wurtzite gallium nitride, As_N-Fe_Ga, charge +2, spin 5/2, about Cs symmetry, nucleus: N with 1 Fe at 1.91 Å and 3 Ga at 1.95 to 1.99 Å, 1.91 Å from the atom with the most spin, mean of 2 alike
functional: r²SCAN on HSE06 geometries
remark: a state with opposed spins is lower; not HSE06's ground state; not a gapped ground state in this method; in a test radical the isotropic part was over 25% off the all-electron value
isotropic ¹⁴N hyperfine coupling a: 4.71 MHz
axial ¹⁴N hyperfine coupling b (A∥ = a + 2b): 0.61 MHz

wurtzite aluminum nitride (P63mc), Li_Al-Ti_Al, charge -2, spin 1/2, about Cs symmetry, nucleus: N with 3 Al at 1.86 to 1.87 Å and 1 Ti at 2.16 Å, 2.16 Å from the atom with the most spin
functional: hybrid DFT (HSE06)
isotropic ¹⁴N hyperfine coupling a: -3.04 MHz
axial ¹⁴N hyperfine coupling b (A∥ = a + 2b): 1.03 MHz
quadrupole coupling eQVzz/h of ¹⁴N: 0.19 MHz
field-gradient asymmetry η: 0.39
net spin on the atom (in its Voronoi cell): 0.026 electrons
net s spin on the atom (in its PAW sphere): -0.001 electrons

h-boron nitride (P63/mmc), B_N, at the measured lattice, charge +1, spin 1/2, about C1 symmetry, nucleus: N with 3 B at 1.44 to 1.47 Å, 2.81 Å from the atom with the most spin
functional: DD-PBE0 on HSE06 geometries
remark: the state is in doubt
isotropic ¹⁴N hyperfine coupling a: 9.09 MHz
axial ¹⁴N hyperfine coupling b (A∥ = a + 2b): 2.47 MHz
quadrupole coupling eQVzz/h of ¹⁴N: -0.47 MHz
net spin on the atom (in its Voronoi cell): 0.035 electrons

alpha-alumina, N_O-Zn_Al, charge 0, spin 1, about C1 symmetry, nucleus: N with 3 Al at 1.90 to 2.23 Å and 1 Zn at 2.28 Å, part of the defect and with the most spin
functional: DD-PBE0 on HSE06 geometries
isotropic ¹⁴N hyperfine coupling a: 16.2 MHz
axial ¹⁴N hyperfine coupling b (A∥ = a + 2b): -20.3 MHz
quadrupole coupling eQVzz/h of ¹⁴N: -6.38 MHz
net spin on the atom (in its Voronoi cell): 1.593 electrons